Simulation summary

r2SCAN meta-GGA predicts that the 60° perfect dislocation in GaSb (F-43m, cubic) (Burgers vector 1/2⟨110⟩, line along ⟨110⟩, glide plane (111), core structure: glide set, with a 5/7 ring and a single period, dipole array with cores 21 Å apart) (remark: not checked against measurements) has a shortest Ga-Sb bond length at the Sb core of 2.58 Å, a d_max(Ga–Sb) at the Sb core of 2.86 Å and a Sb-Sb bond length at the Sb core of 2.86 Å.